First-principles data

| Crystal | Space group | Functional | Energy of formation [eV per atom] |
|---|---|---|---|
| KNiMoO$_4$F | C2/c | r2SCAN meta-GGA | -2.14 |